Simulation summary

With r²SCAN+U+rVV10, we obtain for orthorhombic Rb2CoBr4 (Pnma) a calculated Eg of 3.25 eV.

Calculations on tetragonal SrCrF4 (I4/mcm) with HSE06 yield a calculated Eg of 4.35 eV.

With HSE06, we obtain for triclinic C12H12Br4CuN2 (P-1) a calculated Eg of 2.82 eV.

With r2SCAN, we obtain for Na2BiCuF8 (P-1) a calculated Eg of 0.30 eV.

With HSE06, we obtain for monoclinic Ni3Fe(PO4)4 (Pm) a calculated Eg of 0.49 eV.

With HSE06, we obtain for α-SrCr2O4 a calculated Eg of 4.56 eV.

With r²SCAN+rVV10, we obtain for trigonal BaCaAu2Sb2 (P-3m1) a calculated Eg of 0.00 eV.

With HSE06, we obtain for tetragonal LiTlTe2 (I-42d) a calculated Eg of 1.43 eV.

With HSE06, we obtain for triclinic TlSn2VF8 (P-1) a calculated Eg of 3.20 eV.

With GW (G0W0 from HSE06), we obtain for hexagonal YAl3C3 (P63/mmc) a calculated Eg of 0.91 eV.

Calculations on rhombohedral ScTiV2O6 (R3) with HSE06 yield a calculated Eg of 1.43 eV.

Calculations on monoclinic C5H13NO7 (P21) with HSE06 yield a calculated Eg of 6.33 eV.

With HSE06, we obtain for orthorhombic AgB3O5 (Pna21) a calculated Eg of 4.52 eV.

With r²SCAN+rVV10, we obtain for orthorhombic Sb (Imm2) a calculated Eg of 0.00 eV. In the lab, Sb (amorphous) shows a band gap of 0.1 eV.

Calculations on monoclinic Fe2IrBr8 (Cm) with HSE06 yield a calculated Eg of 1.63 eV.

With HSE06, we obtain for triclinic C16H12Br2F2S2 (P-1) a calculated Eg of 3.96 eV.

With r²SCAN+rVV10, we obtain for orthorhombic Cs2RbAgCl4 (Cmcm) a calculated Eg of 3.55 eV.

With HSE06, we obtain for tetragonal Sr2FeTcO6 (I4/m) a calculated Eg of 0.00 eV.

With r2SCAN, we obtain for rhombohedral Mg2InPaO6 (R3) a calculated Eg of 3.57 eV.

Calculations on trigonal TlHoGeBr6 (P312) with r²SCAN+rVV10 (remark: 4f levels left out) yield a calculated Eg of 3.45 eV.

With r²SCAN+rVV10, we obtain for BaMgBi3 (Pbcm) a calculated Eg of 0.00 eV.

Calculations on Sr2NF (I41/amd) with HSE06 yield a calculated Eg of 2.00 eV.

Calculations on triclinic NiSeO2 (P1) with HSE06 yield a calculated Eg of 2.17 eV.

With HSE06, we obtain for dellaite (Ca6Si3O11(OH)2) a calculated Eg of 6.35 eV.